Relaxed structures from a DFT study of an O vacancy near the interface of nitrided SiO2 on 4H-SiC(11-20)

They can include metastable forms and reference structures, such as a clean host or a free molecule. Learned potentials proposed many of the starting structures, and made any amorphous part.

A periodic cell (C136H8N24O119Si214, charge +2), relaxed in HSE06:
501
Lattice="10.6618 10.0772 0 -10.6618 10.0772 0 0.2082 1.0451 27.3764" pbc="T T T"
Si 2.623 10.248 0.632
Si -8.044 10.253 0.62
C -7.952 12.213 0.595
C 2.705 12.212 0.588
Si 0.936 2.888 0.661
Si -0.725 5.396 0.692
Si -4.479 7.834 0.718
Si 6.185 7.816 0.737
C -4.37 9.707 0.718
C 6.283 9.685 0.721
Si 7.992 10.47 0.748
Si 0.936 12.96 0.672
Si -0.711 15.463 0.734
Si 4.58 5.29 0.814
Si 0.923 7.847 0.805
Si -2.666 10.501 0.756
Si -4.412 12.941 0.817
Si 6.241 12.93 0.78
Si 4.58 15.373 0.802
Si 0.928 17.923 0.789
N -4.464 4.606 0.902
N 0.859 4.65 0.864
N -6.042 7.045 0.921
N 4.616 7.04 0.931
N -0.661 7.144 0.916
N -9.669 9.607 0.868
N 0.994 9.609 0.873
N -2.827 12.245 0.94
N 7.831 12.221 0.908
N -4.458 14.69 0.922
N 0.87 14.721 0.878
N -0.657 17.211 0.919
C 0.026 2.13 2.144
C -1.741 4.668 2.125
C -3.465 7.175 2.147
C -7.052 9.662 2.138
C 3.608 9.661 2.149
Si 0.065 0.241 2.186
Si -1.768 2.776 2.178
C 3.569 4.644 2.242
Si -3.509 5.285 2.201
Si 1.805 5.276 2.217
C 1.869 7.156 2.238
C 7.2 7.173 2.167
Si -7.021 7.757 2.222
Si -1.692 7.803 2.193
Si 3.638 7.755 2.231
C -1.71 9.707 2.166
C 8.952 9.701 2.168
Si -5.297 10.348 2.219
Si 0.065 10.319 2.193
Si 5.363 10.341 2.219
C 0.027 12.208 2.153
C 5.335 12.223 2.249
Si -7.093 12.826 2.228
Si 3.573 12.825 2.22
Si -1.762 12.86 2.204
C -1.736 14.748 2.153
C 3.576 14.721 2.237
Si -3.505 15.366 2.223
Si 1.816 15.353 2.225
C 1.871 17.233 2.229
Si -1.688 17.878 2.199
C -5.33 12.229 2.268
Si 0.906 2.754 3.731
Si -0.85 5.284 3.728
Si -4.369 7.8 3.735
Si 6.293 7.801 3.745
C -9.731 9.688 3.747
C -4.382 9.693 3.737
C 6.279 9.692 3.739
Si -7.951 10.298 3.72
Si -2.602 10.329 3.746
Si 2.71 10.298 3.727
Si 8.06 10.327 3.743
C -7.981 12.196 3.742
C 2.685 12.197 3.738
Si 0.911 12.832 3.738
Si -0.844 15.364 3.746
C 0.924 4.646 3.755
C -4.384 4.663 3.762
Si 4.487 5.277 3.778
C -6.148 7.177 3.773
C -0.839 7.186 3.755
C 4.514 7.177 3.78
Si 0.949 7.795 3.767
C 0.93 9.688 3.753
C -2.608 12.23 3.767
C 8.053 12.229 3.752
Si -4.399 12.848 3.78
Si 6.264 12.846 3.765
C -4.385 14.74 3.774
C 0.929 14.724 3.762
Si 4.49 15.354 3.773
C -0.834 17.263 3.76
Si 0.953 17.873 3.762
Si 0.054 0.241 5.286
C 0.041 2.134 5.279
Si -1.73 2.763 5.289
C 3.598 4.641 5.298
C -1.729 4.652 5.273
Si -3.501 5.284 5.29
Si 1.821 5.274 5.287
C -3.489 7.178 5.274
C 1.839 7.171 5.292
C 7.175 7.179 5.282
Si -7.044 7.798 5.296
Si -1.717 7.801 5.289
Si 3.616 7.798 5.299
C -7.052 9.687 5.268
C -1.721 9.69 5.282
C 3.61 9.687 5.273
C 8.94 9.691 5.282
Si -5.273 10.317 5.279
Si 0.054 10.319 5.292
Si 5.388 10.318 5.28
C -5.288 12.212 5.299
C 0.043 12.212 5.284
C 5.375 12.213 5.29
Si -7.069 12.829 5.284
Si -1.728 12.841 5.3
Si 3.595 12.83 5.28
C -1.727 14.729 5.284
C 3.601 14.719 5.296
Si -3.5 15.363 5.3
Si 1.826 15.352 5.292
C 1.841 17.249 5.29
Si -1.715 17.88 5.292
Si 0.937 2.757 6.814
C 0.938 4.645 6.821
C -4.389 4.65 6.825
Si -0.833 5.281 6.811
Si 4.495 5.277 6.827
C -6.156 7.173 6.829
C -0.826 7.174 6.819
C 4.505 7.173 6.831
Si -4.382 7.8 6.811
Si 0.949 7.797 6.821
Si 6.28 7.8 6.815
C -9.716 9.685 6.823
C -4.386 9.687 6.814
C 0.946 9.686 6.829
C 6.276 9.688 6.818
Si -7.942 10.317 6.814
Si -2.61 10.321 6.82
Si 2.72 10.318 6.817
Si 8.051 10.321 6.818
C -7.95 12.21 6.824
C -2.618 12.214 6.833
C 2.713 12.21 6.822
C 8.044 12.215 6.826
Si -4.394 12.839 6.828
Si 0.939 12.835 6.819
Si 6.268 12.839 6.821
C -4.39 14.727 6.83
C 0.941 14.723 6.826
Si -0.831 15.359 6.819
Si 4.497 15.355 6.826
C -0.823 17.252 6.822
Si 0.951 17.874 6.82
C -1.723 4.646 8.35
Si 1.832 5.278 8.35
C -3.488 7.175 8.341
C 1.844 7.172 8.348
C 7.176 7.175 8.345
Si -1.713 7.797 8.348
Si -5.274 10.32 8.346
C 1.845 17.248 8.348
C 0.051 2.132 8.35
Si -1.724 2.758 8.357
C 3.607 4.647 8.358
Si -3.495 5.282 8.353
Si -7.044 7.798 8.361
Si 3.617 7.798 8.361
C -7.049 9.687 8.354
C -1.716 9.686 8.355
C 3.612 9.687 8.358
C 8.946 9.687 8.355
Si 0.059 10.317 8.367
Si 5.388 10.32 8.35
C -5.283 12.213 8.357
C 0.051 12.209 8.357
C 5.38 12.213 8.352
Si -7.057 12.836 8.361
Si -1.725 12.835 8.365
Si 3.606 12.836 8.357
C -1.721 14.723 8.354
C 3.609 14.724 8.36
Si -3.494 15.359 8.356
Si 1.834 15.354 8.354
Si -1.711 17.875 8.35
Si 0.059 20.394 8.36
Si 0.937 2.754 9.883
C -4.385 4.65 9.891
C 0.942 4.642 9.883
Si -0.834 5.275 9.882
Si 4.505 5.28 9.884
C -6.144 7.176 9.9
C -0.816 7.17 9.877
C 4.519 7.176 9.897
Si -4.371 7.8 9.873
Si 0.961 7.794 9.877
Si 6.293 7.799 9.876
C -9.708 9.681 9.903
C -4.379 9.688 9.875
C 0.953 9.683 9.915
C 6.284 9.687 9.884
Si -7.933 10.315 9.896
Si -2.603 10.318 9.889
Si 2.728 10.314 9.9
Si 8.059 10.318 9.889
C -7.947 12.211 9.907
C -2.618 12.211 9.904
C 2.715 12.209 9.9
C 8.045 12.211 9.899
Si -4.393 12.839 9.884
Si 0.936 12.829 9.892
Si 6.271 12.839 9.879
C -4.384 14.727 9.891
C 0.944 14.717 9.889
Si -0.831 15.35 9.886
Si 4.505 15.358 9.887
C -0.813 17.246 9.879
Si 0.964 17.869 9.878
C 0.048 2.128 11.415
Si -1.734 2.747 11.438
C -1.734 4.64 11.427
C 3.628 4.656 11.419
Si -3.505 5.286 11.422
Si 1.843 5.269 11.404
C -3.479 7.182 11.402
C 1.862 7.173 11.396
C 7.189 7.181 11.404
Si -7.02 7.796 11.441
Si -1.692 7.799 11.405
Si 3.642 7.795 11.435
C -7.04 9.693 11.441
C -1.716 9.69 11.43
C 3.625 9.69 11.446
C 8.949 9.689 11.429
Si -5.256 10.323 11.402
Si 5.408 10.322 11.413
C -5.275 12.224 11.418
C 0.044 12.202 11.428
C 5.388 12.222 11.414
Si -7.062 12.841 11.443
Si -1.739 12.82 11.447
Si 3.6 12.838 11.429
C -1.73 14.715 11.429
C 3.63 14.73 11.425
Si 1.847 15.339 11.412
Si -3.503 15.36 11.42
C 1.864 17.245 11.399
Si -1.686 17.874 11.407
Si 0.065 20.385 11.44
Si 0.062 10.306 11.461
C 0.939 4.628 12.945
Si -0.807 5.287 12.923
C -0.762 7.171 12.93
Si 1.005 7.786 12.942
C -4.363 9.694 12.946
Si -0.795 15.354 12.922
C -0.751 17.242 12.934
Si 1.016 17.858 12.945
Si 0.902 2.73 12.967
Si 4.491 5.291 12.972
C -6.099 7.167 13.019
C 4.569 7.172 13.007
Si -4.334 7.798 12.957
Si 6.336 7.794 12.957
C 6.314 9.691 12.973
Si -7.946 10.334 12.976
Si -2.584 10.297 12.992
Si 2.72 10.325 12.983
Si 8.09 10.298 12.992
C -7.989 12.221 13.026
C -2.638 12.2 13.026
C 2.675 12.207 12.997
C 8.027 12.201 13.019
Si -4.409 12.842 12.971
Si 0.898 12.786 12.986
Si 6.263 12.845 12.957
C -4.386 14.736 13.004
C 0.947 14.691 12.957
C 6.274 14.734 13.011
Si 4.489 15.361 12.983
C 0.964 19.75 13.025
C 0.965 9.671 13.06
N -3.321 7.141 14.248
N 2.018 7.104 14.209
N 5.243 12.21 14.246
N 2.022 17.17 14.223
N -0.084 2.018 14.27
N 3.497 4.635 14.28
N -1.643 9.579 14.329
N 9.035 9.58 14.341
N -0.073 12.066 14.306
N -5.44 12.214 14.255
N 3.501 14.683 14.301
N -3.31 17.223 14.252
Si -3.396 5.392 14.434
Si 1.886 5.371 14.373
Si -1.712 7.819 14.401
Si -5.325 10.449 14.357
Si 5.356 10.455 14.373
Si 3.647 12.93 14.4
Si 1.891 15.435 14.389
Si -3.377 15.462 14.415
Si -1.693 17.886 14.404
Si -1.655 2.779 14.488
C -1.649 4.673 14.511
Si -7.069 7.81 14.485
Si 3.587 7.81 14.458
C -7.019 9.677 14.463
C 3.667 9.677 14.476
Si -0.051 10.314 14.538
Si -1.653 12.833 14.505
Si -7.02 12.965 14.451
C -1.635 14.737 14.499
Si -0.036 20.428 14.467
H 3.141 10.034 15.369
H -7.532 10.052 15.357
O -4.387 10.056 15.601
O 0.925 5.157 15.697
O -1.005 7.117 15.712
O 6.324 10.166 15.68
O 0.931 15.216 15.719
O -1.01 17.17 15.731
O -4.129 4.98 15.821
H -2.228 12.362 15.784
H 8.446 12.363 15.77
O -4.082 15.043 15.801
Si -0.671 5.513 15.871
O -6.511 7.305 15.942
O 4.128 7.303 15.914
O 3.118 12.498 15.898
Si -0.67 15.559 15.866
O -7.539 12.69 15.992
O 0.575 20.06 15.958
O 0.46 9.845 16.051
O 4.266 4.734 17.039
O 4.273 14.545 17.126
Si 6.358 9.736 17.181
Si -4.302 9.948 17.174
Si 5.805 15.044 17.228
Si -4.825 15.141 17.195
Si 3.502 13.156 17.318
O -1.133 5.089 17.368
Si 4.559 7.493 17.443
Si -7.275 13.512 17.376
O -1.131 15.067 17.357
Si -6.087 7.533 17.481
Si 0.617 20.349 17.538
O 5.003 9.067 17.641
O -2.907 9.284 17.571
O -5.523 9.031 17.707
Si 0.551 9.869 17.678
O 5.862 6.582 17.756
O -4.27 11.424 17.783
O 1.144 1.653 17.886
O -4.941 6.441 17.869
O 7.612 8.942 17.851
O 6.961 11.175 18.009
O 9.767 10.308 18.147
O 0.501 11.419 18.1
O 4.566 12.178 18.125
O 2.085 3.918 18.193
O 2.191 13.417 18.187
O 6.566 13.917 18.153
O -4.19 14.054 18.196
O 1.947 9.284 18.263
O 1.522 19.298 18.347
O -6.416 12.632 18.444
O 3.415 7.213 18.534
O -0.596 9.103 18.539
O 3.308 17.426 18.481
Si 8.303 10.166 18.656
Si 6.05 12.492 18.655
Si -4.818 12.639 18.655
Si -0.79 4.977 18.934
Si -0.776 14.931 18.905
Si 1.171 2.841 18.971
Si -2.147 9.213 18.98
Si 1.088 12.583 19.01
O -0.305 3.454 19.246
O 0.419 5.977 19.338
O 0.341 16.039 19.308
Si 2.712 8.397 19.383
O -0.181 13.512 19.36
Si 2.53 18.536 19.357
O -2.767 7.936 19.745
O -2.043 5.397 19.888
O -2.419 10.514 19.932
O -2.08 15.175 19.89
O 3.899 9.215 20.13
O -7.009 9.367 20.066
O 8.162 10.411 20.213
O 6.297 12.299 20.215
O -4.342 12.422 20.171
O 1.846 12.076 20.334
O -8.813 12.404 20.33
O 1.75 7.826 20.547
O 1.605 17.904 20.552
Si -2.254 6.782 20.739
Si 0.559 16.723 20.748
Si 0.619 6.705 20.771
Si -3.523 11.225 20.876
O -0.804 7.328 21.232
Si 7.086 11.224 21.154
O -4.628 10.111 21.29
Si -2.045 15.852 21.338
O -0.968 17.058 21.299
Si -6.224 9.795 21.419
Si 4.465 9.637 21.577
O 6.026 10.102 21.602
O -6.921 11.176 21.841
Si 2.31 11.81 21.837
Si -8.303 11.997 21.79
O 0.97 5.629 21.927
O 1.007 15.666 21.914
O -3.247 6.567 21.984
O 3.645 10.946 21.996
O -2.691 12.008 22.064
O -3.389 16.268 22.072
O 7.931 12.04 22.237
O -1.382 14.552 22.438
O -6.418 8.604 22.488
O -9.485 11.116 22.475
O 4.269 8.404 22.594
O 1.084 11.03 22.552
O -1.062 4.096 22.73
O 2.657 13.161 22.668
O -7.989 13.294 22.698
O 6.915 14.303 22.997
Si -2.517 13.251 23.053
Si 8.234 13.37 23.14
Si 0.119 5.134 23.218
O -3.891 14.064 23.233
Si 0.117 15.225 23.183
Si -3.872 5.821 23.293
O -5.391 6.373 23.539
Si -3.982 15.674 23.502
O 5.204 6.188 23.758
Si -5.765 7.947 23.813
Si 4.91 7.796 23.943
O -0.523 6.376 23.989
O -4.325 8.631 24.024
O 6.397 8.394 24.061
Si 1.058 10.737 24.143
Si -9.673 10.883 24.07
O 0.906 14.271 24.15
O -0.457 16.408 24.057
Si 2.256 13.367 24.224
Si 2.291 3.417 24.255
O 1.15 4.541 24.295
O 10.089 10.769 24.399
O -1.82 12.819 24.422
O 1.984 9.493 24.516
O -8.816 9.612 24.53
O -0.461 10.59 24.584
O -3.012 6.021 24.654
O 8.477 12.859 24.654
O -2.948 15.941 24.714
O -9.043 12.152 24.844
O 1.738 12.003 24.89
O -1.837 8.283 25.025
O 7.533 10.467 24.96
O -3.072 10.581 24.968
O -1.809 18.276 25.049
Si -1.608 6.691 25.127
O -6.704 8.275 25.096
O -7.089 13.846 25.142
O 3.44 13.945 25.124
O 4.047 8.207 25.239
Si 7.404 8.891 25.204
Si -3.275 8.99 25.173
Si -1.698 11.381 25.212
Si 8.84 11.386 25.204
Si -1.582 16.695 25.188
Si 2.866 9.149 25.834
Si -7.856 9.207 25.77
O -1.159 6.165 26.586
O 6.889 8.399 26.638
O -3.807 8.474 26.595
O -7.302 10.512 26.616
Si 3.991 14.107 26.648
O -1.132 16.175 26.631
O 3.386 10.48 26.652
Si -6.633 14.081 26.67
H 0.41 3.62 26.798
O 1.865 8.369 26.823
O 9.113 11.331 26.781
O -1.52 11.468 26.792
O 5.544 13.575 26.825
H 0.415 13.704 26.802
O 1.864 18.463 26.795
O 4.107 5.63 26.88
O -5.075 13.568 26.855
O 4.084 15.727 26.871
H -4.705 11.104 27.209
H 5.951 11.079 27.208

A periodic cell (C136H8N24O119Si214, charge +1, net moment 1 μB), relaxed in HSE06:
501
Lattice="10.6618 10.0772 0 -10.6618 10.0772 0 0.2082 1.0451 27.3764" pbc="T T T"
Si -8.034 10.256 0.62
Si 2.629 10.26 0.629
C -7.945 12.216 0.585
C 2.712 12.222 0.586
Si 0.943 2.892 0.657
Si -0.714 5.399 0.692
Si -4.46 7.842 0.723
Si 6.19 7.822 0.736
C -4.359 9.716 0.714
C 6.291 9.694 0.718
Si -2.65 10.508 0.736
Si 8 10.485 0.74
Si 0.943 12.968 0.671
Si -0.704 15.47 0.735
Si 4.584 5.292 0.806
Si 0.934 7.853 0.799
Si -4.407 12.944 0.809
Si 6.245 12.94 0.784
Si 4.589 15.382 0.807
Si 0.937 17.927 0.794
N -4.457 4.614 0.907
N 0.869 4.653 0.866
N 4.621 7.043 0.929
N -6.028 7.055 0.921
N -0.65 7.148 0.914
N -9.66 9.611 0.869
N 1.002 9.616 0.871
N 7.833 12.233 0.914
N -2.818 12.25 0.931
N -4.454 14.694 0.918
N 0.877 14.727 0.882
N -0.649 17.217 0.922
C 0.031 2.135 2.142
C -1.733 4.675 2.127
C -7.043 9.668 2.139
C 3.614 9.667 2.146
Si 0.07 0.246 2.185
Si -1.762 2.783 2.18
C 3.575 4.648 2.237
Si -3.502 5.291 2.206
Si 1.812 5.28 2.218
C -3.456 7.181 2.155
C 1.874 7.16 2.236
C 7.205 7.178 2.166
Si -7.011 7.763 2.223
Si -1.682 7.808 2.192
Si 3.644 7.759 2.229
C -1.702 9.713 2.156
C 8.957 9.708 2.163
Si 0.072 10.324 2.19
Si 5.37 10.347 2.217
Si -5.288 10.354 2.216
C 0.032 12.213 2.151
Si -7.088 12.829 2.221
Si 3.578 12.832 2.221
Si -1.757 12.864 2.201
C 3.582 14.729 2.24
C -1.732 14.753 2.152
Si -3.502 15.37 2.22
Si 1.822 15.359 2.229
C 1.879 17.239 2.234
Si -1.683 17.884 2.199
C -5.323 12.234 2.263
C 5.339 12.23 2.251
Si 0.91 2.757 3.731
Si -0.845 5.288 3.73
Si -4.363 7.804 3.739
Si 6.297 7.804 3.745
C -9.726 9.693 3.748
C -4.377 9.697 3.735
C 6.283 9.697 3.738
Si -7.946 10.302 3.721
Si -2.596 10.332 3.74
Si 2.715 10.302 3.726
Si 8.065 10.332 3.742
C -7.976 12.2 3.738
C 2.688 12.201 3.738
Si 0.914 12.836 3.738
Si -0.841 15.368 3.747
C 0.929 4.65 3.756
C -4.379 4.667 3.765
Si 4.49 5.28 3.776
C -6.142 7.181 3.776
C -0.833 7.19 3.755
C 4.518 7.18 3.779
Si 0.955 7.799 3.767
C 0.935 9.693 3.752
C -2.604 12.234 3.764
C 8.058 12.233 3.753
Si -4.395 12.851 3.778
Si 6.268 12.85 3.768
C -4.381 14.744 3.772
C 0.932 14.728 3.764
Si 4.495 15.359 3.777
C -0.83 17.268 3.761
Si 0.958 17.878 3.766
Si 0.057 0.244 5.289
C 0.044 2.137 5.279
Si -1.727 2.765 5.292
C 3.6 4.644 5.297
C -1.726 4.655 5.275
Si -3.498 5.287 5.295
Si 1.824 5.277 5.291
C -3.486 7.181 5.278
C 1.842 7.174 5.293
C 7.176 7.182 5.282
Si -7.041 7.801 5.298
Si -1.713 7.804 5.29
Si 3.619 7.801 5.3
C -7.049 9.69 5.268
C -1.719 9.693 5.279
C 3.612 9.69 5.272
C 8.943 9.694 5.281
Si -5.27 10.32 5.279
Si 0.057 10.321 5.292
Si 5.391 10.321 5.28
C -5.286 12.215 5.295
C 0.046 12.214 5.284
C 5.378 12.216 5.291
Si -7.067 12.831 5.283
Si -1.726 12.843 5.3
Si 3.598 12.832 5.284
C -1.725 14.732 5.284
C 3.603 14.722 5.299
Si -3.499 15.366 5.3
Si 1.828 15.355 5.296
C 1.844 17.252 5.293
Si -1.713 17.883 5.294
Si 0.937 2.759 6.817
C 0.939 4.647 6.824
C -4.388 4.652 6.828
Si -0.833 5.282 6.816
Si 4.495 5.279 6.829
C -6.156 7.175 6.831
C -0.825 7.176 6.821
C 4.506 7.175 6.832
Si -4.381 7.801 6.814
Si 0.95 7.798 6.824
Si 6.28 7.802 6.817
C -9.715 9.687 6.826
C -4.385 9.689 6.813
C 0.946 9.688 6.83
C 6.276 9.69 6.816
Si -7.941 10.319 6.816
Si -2.609 10.322 6.82
Si 2.721 10.319 6.82
Si 8.053 10.323 6.82
C -7.949 12.211 6.822
C -2.617 12.216 6.832
C 2.714 12.212 6.824
C 8.045 12.216 6.827
Si -4.394 12.84 6.827
Si 0.939 12.836 6.822
Si 6.269 12.84 6.825
C -4.39 14.729 6.83
C 0.941 14.724 6.828
Si -0.831 15.36 6.822
Si 4.497 15.356 6.83
C -0.823 17.254 6.823
Si 0.952 17.876 6.824
C -3.488 7.174 8.343
C 7.174 7.175 8.345
Si -5.274 10.32 8.348
C 0.05 2.132 8.353
Si -1.726 2.758 8.364
C -1.723 4.646 8.353
C 3.606 4.647 8.359
Si -3.496 5.281 8.358
Si 1.831 5.278 8.355
C 1.843 7.172 8.35
Si -7.045 7.798 8.364
Si -1.713 7.797 8.352
Si 3.616 7.798 8.365
C -7.05 9.688 8.355
C -1.716 9.686 8.355
C 3.611 9.688 8.359
C 8.945 9.687 8.355
Si 0.059 10.317 8.371
Si 5.387 10.321 8.351
C -5.283 12.213 8.354
C 0.051 12.209 8.358
C 5.379 12.214 8.354
Si -7.058 12.836 8.363
Si -1.725 12.835 8.367
Si 3.605 12.836 8.365
C -1.723 14.723 8.356
C 3.607 14.724 8.362
Si -3.496 15.359 8.358
Si 1.832 15.355 8.36
C 1.843 17.249 8.351
Si -1.713 17.875 8.354
Si 0.058 20.394 8.367
Si 0.933 2.752 9.892
C -4.387 4.649 9.893
C 0.939 4.641 9.887
Si -0.836 5.272 9.891
Si 4.501 5.279 9.889
C -6.147 7.175 9.9
C -0.818 7.168 9.88
C 4.515 7.175 9.899
Si -4.372 7.798 9.878
Si 0.959 7.792 9.883
Si 6.29 7.799 9.879
C -9.711 9.681 9.911
C -4.38 9.686 9.874
C 0.951 9.682 9.918
C 6.281 9.687 9.879
Si -7.936 10.313 9.9
Si -2.604 10.316 9.892
Si 2.726 10.313 9.905
Si 8.057 10.317 9.893
C -7.95 12.209 9.905
C -2.619 12.21 9.904
C 2.713 12.209 9.909
C 8.043 12.21 9.902
Si -4.395 12.838 9.885
Si 0.934 12.828 9.898
Si 6.267 12.838 9.887
C -4.387 14.726 9.89
C 0.941 14.716 9.892
Si -0.835 15.349 9.892
Si 4.502 15.356 9.892
C -0.817 17.245 9.882
Si 0.96 17.869 9.883
C 0.043 2.124 11.423
Si -1.74 2.742 11.449
C -1.737 4.636 11.434
C 3.621 4.653 11.422
Si -3.509 5.281 11.43
Si 1.837 5.265 11.414
C -3.48 7.177 11.404
C 1.857 7.17 11.4
C 7.184 7.178 11.403
Si -7.025 7.793 11.442
Si -1.693 7.795 11.412
Si 3.637 7.794 11.441
C -7.045 9.69 11.443
C -1.718 9.687 11.431
C 3.619 9.69 11.449
C 8.946 9.687 11.431
Si -5.26 10.319 11.403
Si 5.404 10.319 11.413
C -5.28 12.22 11.413
C 0.044 12.2 11.432
C 5.384 12.22 11.418
Si -7.067 12.838 11.444
Si 3.596 12.836 11.447
C -1.736 14.712 11.433
C 3.623 14.728 11.427
Si 1.839 15.339 11.419
Si -3.508 15.358 11.424
C 1.858 17.245 11.402
Si -1.691 17.872 11.414
Si 0.06 10.303 11.467
Si -1.74 12.818 11.451
Si 0.06 20.382 11.457
Si -0.813 5.28 12.938
C -0.765 7.166 12.937
C -4.364 9.687 12.943
Si -0.811 15.353 12.935
C -0.762 17.239 12.941
Si 0.893 2.719 12.984
C 0.934 4.62 12.954
Si 4.483 5.285 12.979
C -6.102 7.165 13.011
C 4.562 7.166 13.006
Si -4.337 7.791 12.96
Si 1.003 7.783 12.952
Si 6.329 7.791 12.959
C 6.305 9.686 12.953
Si -7.952 10.331 12.983
Si -2.587 10.292 12.995
Si 2.717 10.328 12.994
Si 8.081 10.292 12.998
C -7.995 12.215 13.021
C -2.643 12.196 13.025
C 2.672 12.211 13.024
C 8.024 12.197 13.025
Si -4.413 12.84 12.966
Si 0.895 12.787 12.996
Si 6.255 12.836 12.971
C -4.394 14.731 12.999
C 0.935 14.691 12.961
C 6.269 14.729 13.01
Si 4.484 15.358 12.986
Si 1.005 17.858 12.953
C 0.957 19.748 13.048
C 0.96 9.67 13.065
N 2.02 7.099 14.214
N -5.443 12.21 14.243
N -3.323 17.207 14.25
N 2.018 17.17 14.22
N -0.085 2.002 14.289
N 3.492 4.621 14.288
N -3.328 7.133 14.252
N -1.647 9.572 14.33
N 9.026 9.57 14.334
N -0.084 12.068 14.307
N 5.237 12.2 14.254
N 3.494 14.688 14.298
Si -3.409 5.378 14.447
Si 1.884 5.367 14.383
Si -1.718 7.81 14.41
Si -5.322 10.447 14.354
Si 5.367 10.436 14.383
Si -7.023 12.948 14.447
Si 3.652 12.935 14.445
Si 1.886 15.437 14.39
Si -3.411 15.453 14.432
Si -1.714 17.884 14.414
Si -1.662 2.764 14.511
C -1.656 4.665 14.524
Si -7.073 7.812 14.471
Si 3.591 7.813 14.466
C -7.016 9.678 14.462
C 3.661 9.678 14.473
Si -0.058 10.316 14.545
Si -1.665 12.83 14.511
C -1.659 14.733 14.516
Si -0.049 20.41 14.518
H -7.527 10.04 15.363
H 3.149 10.032 15.376
O -4.354 10.086 15.587
O 6.351 10.058 15.61
O 0.922 5.156 15.702
O -1.013 7.109 15.721
O 0.918 15.223 15.711
O -1.022 17.167 15.732
O -4.168 4.948 15.809
H -2.241 12.346 15.785
H 8.43 12.347 15.783
O -4.184 15.016 15.782
Si -0.676 5.502 15.888
O -6.507 7.314 15.915
O 4.152 7.309 15.907
Si -0.682 15.561 15.874
O -7.537 12.618 15.977
O 3.145 12.573 15.968
O 0.501 20.007 16.023
O 0.449 9.873 16.064
O 4.164 4.69 17.09
O 4.189 14.71 17.106
Si 6.394 9.93 17.194
Si -4.301 9.977 17.163
Si -4.919 15.128 17.19
Si 5.762 15.095 17.223
O -1.119 5.074 17.386
Si -6.055 7.557 17.442
Si 4.613 7.569 17.427
Si 3.383 13.346 17.381
Si -7.338 13.424 17.382
O -1.135 15.082 17.369
O 5.08 9.103 17.63
O -2.915 9.313 17.588
Si 0.588 20.106 17.643
O 5.84 6.559 17.748
O -5.543 9.075 17.654
O 7.686 9.133 17.714
Si 0.553 9.92 17.692
O -4.86 6.524 17.793
O -4.279 11.45 17.779
O 6.511 11.409 17.787
O 0.479 1.492 18.071
O 1.919 3.639 18.094
O 0.497 11.469 18.109
O 1.974 13.62 18.099
O -8.68 9.447 18.225
O 6.437 14.021 18.22
O -4.256 14.058 18.196
O 1.947 9.335 18.264
O 4.281 12.495 18.435
O 3.437 7.273 18.492
O -6.459 12.589 18.468
O 3.383 17.383 18.478
O -0.55 19.3 18.461
O -0.599 9.157 18.552
Si -4.858 12.639 18.666
Si 5.882 12.577 18.677
Si -0.794 14.968 18.923
Si 0.961 2.704 19
Si -0.802 5.027 18.964
Si 8.605 9.19 19.047
Si -2.147 9.277 18.995
Si 1.032 12.675 19.002
O 0.423 6.033 19.319
Si -7.967 8.498 19.318
O 0.364 16.036 19.319
O -0.358 3.537 19.406
Si 2.741 8.441 19.358
O -0.283 13.524 19.41
O -2.77 8.034 19.808
O -2.057 5.498 19.883
O -2.415 10.596 19.922
O -2.094 15.283 19.892
O 8.273 10.48 20.004
O -6.792 9.266 20.1
O 3.927 9.253 20.099
O 6.316 12.337 20.2
O -4.383 12.432 20.185
O 1.866 12.209 20.299
O -8.874 12.282 20.293
O 1.633 17.998 20.432
O 1.785 7.861 20.527
Si 0.616 16.802 20.709
Si 0.645 6.753 20.753
Si -2.236 6.858 20.763
Si -3.5 11.288 20.898
Si 7.203 11.229 20.975
O -0.77 7.381 21.237
Si -2.008 15.967 21.33
O -0.895 17.136 21.307
O -4.553 10.168 21.416
Si 4.564 9.716 21.5
Si -6.138 9.788 21.473
O 6.144 10.09 21.468
O -6.933 11.14 21.807
Si -8.327 11.938 21.756
Si 2.397 11.881 21.77
O 1.006 5.672 21.906
O 3.764 11.057 21.882
O 1.083 15.787 21.915
O -3.208 6.62 22.022
O -2.639 12.109 22.036
O 8.019 12.032 22.124
O -3.337 16.39 22.084
O -1.336 14.644 22.426
O -9.485 11.06 22.483
O 1.198 11.052 22.495
O 4.321 8.529 22.575
O -6.372 8.619 22.558
O 2.715 13.215 22.644
O -1.011 4.103 22.671
O -8.005 13.249 22.652
Si -2.474 13.345 23.033
Si 8.288 13.348 23.043
O 6.977 14.307 22.952
Si 0.153 5.141 23.179
O -3.854 14.155 23.189
Si 0.17 15.314 23.158
Si -3.828 5.812 23.293
Si -3.955 15.761 23.483
O -5.351 6.354 23.563
O 5.221 6.259 23.72
Si -5.722 7.925 23.859
Si 4.932 7.872 23.908
O -0.494 6.364 23.982
O 6.431 8.432 24.06
O -4.285 8.608 24.066
Si 1.096 10.784 24.085
Si -9.65 10.855 24.079
O 0.945 14.325 24.106
O -0.415 16.464 24.072
Si 2.308 3.398 24.216
Si 2.29 13.413 24.189
O 1.183 4.535 24.256
O 10.12 10.734 24.435
O -1.828 12.878 24.419
O 1.976 9.524 24.513
O -8.775 9.595 24.54
O -0.438 10.671 24.5
O 8.529 12.848 24.57
O -2.979 6.01 24.665
O -2.927 15.991 24.712
O 1.765 12.047 24.847
O -9.021 12.14 24.831
O -3.03 10.584 24.945
O -1.784 8.28 25.031
O 7.546 10.494 24.986
Si -1.573 6.681 25.12
O -6.667 8.249 25.142
O -7.076 13.836 25.117
O 3.458 13.976 25.12
O -1.783 18.312 25.078
O 4.06 8.255 25.211
Si 7.424 8.917 25.215
Si -3.218 8.994 25.184
Si -1.677 11.423 25.176
Si 8.866 11.402 25.19
Si -1.556 16.729 25.191
Si -7.826 9.192 25.786
Si 2.87 9.178 25.817
O -1.132 6.159 26.585
O 6.894 8.407 26.639
O -3.743 8.488 26.615
O -7.284 10.507 26.626
O 3.39 10.504 26.644
Si -6.628 14.081 26.649
Si 4 14.12 26.646
O -1.119 16.186 26.632
H 0.417 3.628 26.794
O 1.884 8.385 26.817
O 9.127 11.385 26.774
O -1.505 11.483 26.764
O -5.07 13.57 26.847
O 5.551 13.586 26.828
H 0.423 13.714 26.799
O 1.879 18.46 26.808
O 4.112 5.63 26.869
O 4.091 15.739 26.878
H -4.699 11.104 27.205
H 5.957 11.085 27.206
